{"compound": "ordered Hf0.6Zr0.4N", "space_group": "C2/m, #12", "system": "Mo(Hf) (site 2 of 2), 1 out of 9", "method": "PBEsol", "average DOS within approximately ±0.4 eV of the Fermi level [states/eV per atom]": 0.297}
{"compound": "ZnZrO3", "space_group": "R3c", "system": "(11-20) surface, 7.9 Å film", "method": "PBEsol", "surface energy σ [J/m²]": 1.22}